First-principles data

Within r²SCAN+rVV10//rev-vdW-DF2, dissociation of adsorbed Si₂Cl₆ into 2 SiCl₃* on Si-terminated CoSi₂(111) precovered with 3.6 CO nm⁻² (in-plane cell area 1.12 nm²) (remark: the same calculation in rev-vdW-DF2 missed its lab check on clean surfaces' barriers; only an estimate, as no saddle converged) is found to have an activation barrier relative to the adsorbed reactant of 1.39 eV and an ETS relative to the gas-phase reactant of 0.75 eV.
Within r²SCAN+rVV10//rev-vdW-DF2, the reaction Al(N(CH3)2)3* → Al(N(CH3)2)2* + N(CH3)2* on Al/Ni-terminated NiAl(110) precovered with 4.3 N(CH3)2 per nm² (1.64 nm² cell) (remark: the same calculation in rev-vdW-DF2 missed its lab check on clean surfaces' barriers; the barrier may be far too high, as the path may not begin at the reactant's lowest pose; the saddle has no imaginary mode on a rigid slab; the layer rearranges into a higher form than its reference, and a lower one may exist; the search may have missed a lower arrangement of the layer) is found to have an activation barrier relative to the adsorbed reactant of 2.20 eV and an ETS relative to the gas-phase reactant of 1.49 eV.
the reaction SiCl2N(CH3)2* → N(CH3)2* + SiCl2* on Si-terminated HfSi(210) (axes b < c < a) was studied in optB88-vdW//rev-vdW-DF2 (remark: the same calculation in rev-vdW-DF2 missed its lab check), where its activation barrier relative to the adsorbed reactant equals 0.70 eV.
the reaction MoO2Br2* → MoOBr2* + O* on Si-terminated tetragonal MoSi2(112) precovered with 19.4 Mo per nm² (1.24 nm² cell) was studied in r²SCAN+rVV10//rev-vdW-DF2 (remark: the same calculation in rev-vdW-DF2 missed its lab check on clean surfaces' barriers; the surface itself rearranges; an adsorbed state may be short-lived; it may split as it lands; the barrier may be far too high, as the path may not begin at the reactant's lowest pose), where its activation barrier relative to the adsorbed reactant equals 1.25 eV.
Within RPBE//rev-vdW-DF2, the reaction HI* → H* + I* on Si-terminated PtSi(011) (axes b < a < c) precovered with 6.3 I per nm² (in-plane cell area 1.58 nm²) (remark: the surface itself rearranges) is found to have an activation barrier relative to the adsorbed reactant of 1.69 eV, an activation barrier for the back reaction starting from separately adsorbed products of 0.86 eV and an ETS relative to the gas-phase reactant of 1.74 eV.
Within optB88-vdW//rev-vdW-DF2, H₂O* dissociating to OH* + H* on Al/Cu-terminated η2-CuAl(001) (b < c < a) (remark: the same calculation in rev-vdW-DF2 missed its lab check) is found to have an activation barrier relative to the adsorbed reactant of 0.34 eV and an ETS relative to the gas-phase reactant of -0.42 eV.
CoH(PF₃)₄* → CoH(PF₃)₃* + PF₃* on Cl-precovered (6.4 nm⁻²) Co/Si-terminated CoSi(100) (in-plane cell area 1.56 nm²) was studied in r²SCAN+rVV10//rev-vdW-DF2 (remark: the same calculation in rev-vdW-DF2 missed its lab check on clean surfaces' barriers; the energy of spin polarization is rev-vdW-DF2's; the slab's lower magnetic state isn't used), where its activation barrier relative to the adsorbed reactant equals 1.45 eV and its ETS relative to the gas-phase reactant equals 0.85 eV.
Within RPBE//rev-vdW-DF2, CH₃CH(CH₂)CH₃ ligand loss, Al(CH₃CH(CH₂)CH₃)3* → Al(CH₃CH(CH₂)CH₃)2* + CH₃CH(CH₂)CH₃*, on the Al-terminated RuAl(100) surface carrying 3.7 preadsorbed Cl atoms per nm² (in-plane cell area 1.61 nm²) (remark: the reactant is unbound in this method, so this means little) is found to have an activation barrier relative to the adsorbed reactant of 0.51 eV.